DFT results

* h-BN (P63/mmc), C on N's site next to O on N's site, at the measured lattice, charge +1, spin 1/2, about Cs symmetry, nucleus: B with 2 N at 1.43 to 1.44 Å and 1 C at 1.51 Å, 1.51 Å from the atom with the most spin: DD-PBE0 on HSE06 geometries isotropic ¹¹B hyperfine coupling a -19.5 MHz, axial ¹¹B hyperfine coupling b (A∥ = a + 2b) -1.83 MHz, quadrupole coupling eQVzz/h of ¹¹B 4.16 MHz, net spin on the atom (in its Voronoi cell) 0.028 electrons